Simulation summary

surface reaction NH3(ads) + F(ads) → NH2(ads) + HF(ads) on Mo(111); RPBE//rev-vdW-DF2 (remark: not checked against measurements); reaction energy at infinite separation of the adsorbed species: 1.00 eV
clean Ru(0001), reaction MoO2Cl2 → MoO2Cl* + Cl* at a full inhibitor layer of ethanol (bound by EtOH → C2H5O* + ½ H2; 5.7 per nm²), 1.57 nm² supercell; optB88-vdW//r2SCAN+rVV10 (remark: not checked against measurements; the inhibitors move aside, over an unknown barrier); energy of the adsorbed products relative to the separated reactants: -1.73 eV
decomposition of surface-bound CF into carbon and F adatoms on Cu(111); r2SCAN+rVV10//rev-vdW-DF2 (remark: not checked against measurements); reaction energy at infinite separation of the adsorbed species: 0.35 eV
Si0.5Ge0.5(100)-(2×1) with one F per dimer atom, etch step (*Si)GeF3 + *Si-F → *Si + *Si + GeF4(g) (GeF4 leaving, with a neighbour's F; once the site has reacted with 2 F2), initial first coordination shell of one Ge: F at 1.70, 1.74, 1.75 Å and Si at 2.38 Å, in-plane cell area 1.22 nm²; HSE06-D3(BJ)//r2SCAN+rVV10 with a ωB97M-V cluster correction (remark: not checked against measurements; one random arrangement of the alloy; other bonds change too); ΔE to the adsorbed final state, prior to desorption: 2.31 eV